Computed values

Task: estimate the SCAN result for orthorhombic As₂CsO₄Rb (No. 26) (remark: doubtful: it includes the strain energy of another functional's geometry).
Answer: formation energy per atom -1.69 eV/atom

Task: estimate the EAM (force field) result for rhombohedral Ag₃Ta₂W₃ (No. 166).
Answer: V/N 17.0 A^3/atom

Task: estimate the LDA result for As substituting for Se (site 2 of 4) in TaMo3S4Se4 (P3m1) (8.33% As) (remark: doubtful: the average over energy may be far from the value at the Fermi level itself, and can even change the other way).
Answer: near-Fermi-level density of states (DOS, window half-width ≈ 0.4 eV) 0.314 states/eV per atom

Q: What does PBE+D3 give for the (112̄0) face of rhombohedral BeP₂Si (No. 160) (5.4 Å thick)?
A: The calculated band gap Eg is 0.00 eV.

Q: What does PBEsol give for a neutral Ge vacancy defect (VGe) in β-Ge₃N₄ (28-atom supercell)?
A: The average displacement of first-nearest-neighbor atoms away from the defect site is 0.013 Å and the maximum host-atom displacement Δr_max is 0.259 Å.

Q: What does r²SCAN give for the (11-20) surface of TlIn (R-3m) (7.0 Å film)?
A: The near-Fermi-level density of states (DOS, window half-width ≈ 0.2 eV) is 0.469 states/eV per atom.

Q: What does LDA give for rhombohedral B₂InN₃ (No. 167) (remark: doubtful: it includes the strain energy of another functional's geometry)?
A: The formation energy per atom is -0.94 eV/atom.

Q: What does PBEsol give for Pb substituting for Sn in Si2GeSn (P3m1) (1 in 9)?
A: The lattice parameter along the a axis is 4.072 Å, the cell length c is 6.734 Å, the mean dopant–neighbour distance over the 4 closest atoms is 2.616 Å and the volumetric strain based on volume per atom is 0.463 %.

Q: What does r2SCAN+D3(BJ) give for a two-dimensional structure of beta-GaS (No. 194) (2L)?
A: The ionization potential (IP) is 6.26 eV.
Experimentally, GaS (P63/mmc) has an ionisation energy of 6.5 eV.

Q: What does vdW-DF-C09 give for a two-dimensional structure of monoclinic Mo₂STe₃ (No. 8) (1L nanosheet)?
A: The calculated band gap Eg is 1.08 eV.

Task: estimate the PET-MAD-S 1.6 (machine-learned potential) result for monoclinic AsGa₅NP₃ (No. 8).
Answer: polycrystalline longitudinal sound velocity 5.846 km s⁻¹, polycrystalline shear wave velocity 3.434 km s⁻¹ and θD from elastic constants 427.7 K

Task: estimate the PBEsol result for a N-on-O substitution (NO) (next to 1 Co, 1 Pt and 2 Zn) in monoclinic CoO₄Pt₂Zn (No. 10) (substituted fraction x = 1/16) (remark: doubtful).
Answer: near-Fermi-level density of states (DOS, window half-width ≈ 0.4 eV) 0.508 states/eV per atom

Task: estimate the r²SCAN result for a B-on-C substitution (BC) in natrite (CNa₂O₃) (dopant: B, 12.5%).
Answer: lattice parameter along the a axis 8.827 Å, unit-cell parameter b 5.300 Å, cell length c 5.951 Å, mean dopant–neighbour distance over the 3 closest atoms 1.354 Å and volumetric strain based on volume per atom 0.581 %

Task: estimate the PET-MAD-S 1.6 (machine-learned potential) result for a neutral Ti vacancy defect (VTi) (next to 3 Ti, 12 W and 1 Zr) in trigonal HfTi₂W₈Zr (No. 156) (36-atom simulation cell, with respect to the elemental phases).
Answer: formation energy 5.79 eV

Task: estimate the RPBE result for a neutral Pt vacancy in pyrite-type PtBi2 (Pa-3) (24-atom cell).
Answer: near-Fermi-level density of states (DOS, window half-width ≈ 0.4 eV) 0.475 states/eV per atom

Task: estimate the r²SCAN result for tetragonal O₂Sc₂Se (No. 139).
Answer: V/N 14.8 A^3/atom

Q: What does PBEsol give for Cu2ZrWO6 (R-3)?
A: The C33 is 254.3 GPa, the C44 is 62.19 GPa, the polycrystalline Poisson's ratio ν (Hill average) is 0.394, the polycrystalline longitudinal sound velocity is 6.230 km s⁻¹, the polycrystalline shear wave velocity is 2.607 km s⁻¹ and the θD from elastic constants is 393.0 K.

Task: estimate the HSE06 result for triclinic MoRe₂Se₄ (No. 1).
Answer: calculated largest gap near EF 1.709 eV and calculated HOMO-LUMO energy gap ΔEHL 1.709 eV

Task: estimate the r²SCAN result for CsLiBr2 (P4/nmm).
Answer: C44 4.08 GPa and polycrystalline Poisson's ratio ν (Hill average) 0.317

Task: estimate the r²SCAN result for Cu substituting for Ni in MnNiF4 (Cmmm) (1 in 4).
Answer: total spin magnetic moment of the cell 13 Bohr magnetons and maximum spin magnetic moment on a single atom 4.112 Bohr magnetons

Task: estimate the PET-OMat-S (machine-learned potential) result for a Zr-on-Ti substitution (ZrTi) in orthorhombic C₄Hf₃Ti (No. 65) (substituted fraction x = 1/4).
Answer: substitutional energy -0.27 eV

Task: estimate the r²SCAN result for the (1 1 0) face of tetragonal NbRu₂Ti (No. 123) (8.6 Å thick) (remark: doubtful: it includes the strain energy of another functional's geometry).
Answer: surface energy γ 2.35 J/m^2

Q: What does MACE-MPA-0 (machine-learned potential) give for TaTiCo6Al4 (Pmm2)?
A: The bulk modulus B0 is 193 GPa.

Task: estimate the PET-OMat-S (machine-learned potential) result for hexagonal N₂NbZr (No. 187).
Answer: V/N 11.5 A^3/atom